First-principles data

GGA-PBEsol run on InAlSTe in Pm, (001) plane strained biaxially by +1% (remark: without LO-TO splitting) finished: ω_max(Γ) = 417 cm-1
HSE run on VIr₃ intermetallic in Pm3̄m, at 9 GPa (remark: without LO-TO splitting) finished: ω_max(Γ) = 204 cm-1
r²SCAN run on Al3NP2 in P3m1, -1% biaxial strain in the (0001) plane (remark: without LO-TO splitting) finished: ω_max(Γ) = 693 cm-1
HSE run on Mg₂NiAg intermetallic in P4/mmm finished: density of states within about 0.2 eV of the Fermi energy = 0.362 states/eV per atom, mean magnitude of the group velocity on the Fermi surface = 7.926 10⁵ m/s